[r2SCAN] HfZrV6Ge4 (Amm2), +2.4% biaxial strain in the (001) plane: energy relative to the unstrained cell = 15.81 meV/atom, mean in-plane stress, positive in tension = 6.575 GPa
[PET-MAD-S 1.6 (machine-learned potential)] Li2CaAg2As2 (R-3m), +0.75% uniaxial strain along [0001]: energy relative to the unstrained cell = 0.238 meV/atom, uniaxial stress, positive in tension = 0.570 GPa
[r2SCAN] Pb6S2SeTe3 (Pmmm), +1.5% biaxial strain in the (001) plane: energy relative to the unstrained cell = 3.927 meV/atom, mean in-plane stress, positive in tension = 1.301 GPa
[PBEsol] B2NSb, sheet, +1.5% biaxial strain in its plane: energy relative to the unstrained cell = 4.600 meV/atom, mean in-plane stress, positive in tension = 1.495 N/m
[r2SCAN] Hf5Bi4 (I4/m), +1.6% biaxial strain in the (001) plane (remark: doubtful): energy relative to the unstrained cell = 3.528 meV/atom
[r2SCAN] In7PAs4Sb2 (R3m), +4.5% biaxial strain in the (10-10) plane, other dimensions held: energy relative to the unstrained cell = 42.93 meV/atom, mean in-plane stress, positive in tension = 4.629 GPa
[SCAN+rVV10] Ba3CaAg4Se2Te2F4 (I4mm), +0.8% biaxial strain in the (001) plane: energy relative to the unstrained cell = 0.458 meV/atom, mean in-plane stress, positive in tension = 0.485 GPa
[HSE06] MnCoPd2Ni2 (P2/m), +1.5% uniaxial strain along [010] (remark: doubtful): energy relative to the unstrained cell = 1.430 meV/atom, uniaxial stress, positive in tension = 2.062 GPa
[PET-OMAD-S (machine-learned potential)] V6RhGa (Pm-3), -2.25% biaxial strain in the (110) plane: energy relative to the unstrained cell = 12.69 meV/atom, mean in-plane stress, positive in tension = -7.169 GPa
[PET-OMat-S (machine-learned potential)] Mo3Co4Ni5 (P4/mmm), -0.75% uniaxial strain along [110]: energy relative to the unstrained cell = 0.545 meV/atom, uniaxial stress, positive in tension = -2.009 GPa
[r2SCAN] In4BNP4 (R3m), -1.2% uniaxial strain along [0001]: energy relative to the unstrained cell = 1.575 meV/atom, uniaxial stress, positive in tension = -1.976 GPa
[PBEsol] Mg2RuH6 (Fm-3m), +2% uniaxial strain along [111]: energy relative to the unstrained cell = 1.037 meV/atom, uniaxial stress, positive in tension = 2.632 GPa
[SevenNet-l3i5 (machine-learned potential)] Zr12AlGaO2 (R-3), +1% biaxial strain in the (0001) plane: energy relative to the unstrained cell = 1.906 meV/atom, mean in-plane stress, positive in tension = 1.467 GPa
[SevenNet-0 (machine-learned potential)] BaMnOsO6 (P312), -1.5% biaxial strain in the (0001) plane: energy relative to the unstrained cell = 3.538 meV/atom, mean in-plane stress, positive in tension = -2.431 GPa
[PET-MAD-S 1.6 (machine-learned potential)] Mg2CdZn2Se5 (I-4m2), +2.4% uniaxial strain along [100]: energy relative to the unstrained cell = 2.628 meV/atom, uniaxial stress, positive in tension = 1.412 GPa
[PET-OMat-S (machine-learned potential)] Cr3Hf2Ta3C8 (P2/m), +4.5% uniaxial strain along [001]: energy relative to the unstrained cell = 21.92 meV/atom, uniaxial stress, positive in tension = 15.20 GPa